Formula, Symmetry, Theory, Result
orthorhombic MnPd₆Al₅, "Cmmm, orthorhombic", r2SCAN, energy of formation -0.84 eV per atom
orthorhombic BaMn₂PN, "Cmcm, orthorhombic", r2SCAN, energy above hull 24 meV/atom; cohesive energy 4.18 eV/atom; density 5.18 g/cm³
monoclinic Sr₈Sn₂Si, "C2/m, monoclinic", r2SCAN, net moment 0.35 μB per atom
tetragonal Cr₂MnCo, "P4mm, tetragonal", r2SCAN, magnetisation 0.96 T; spin polarisation at Fermi level 76 %
hexagonal MgPtIn, "P6̄2m, hexagonal", r2SCAN, width of hyperbolic range 0.00 eV; mean interband ε2 from 800 to 2500 nm 40
LaNi2Sn2, P21/m, r2SCAN, width of hyperbolic range 0.00 eV; mean interband ε2 from 800 to 2500 nm 30
orthorhombic V₆WMo₅, "Immm, orthorhombic", r2SCAN, states at the Fermi level 0.66 per eV per atom
trigonal Li₂SrGeO₄, "P3₁21, trigonal", r2SCAN, nearest neighbours (Ge–O) 1.76 Å; nearest neighbours (Li–O) 1.93 Å; nearest neighbours (Sr–O) 2.57 Å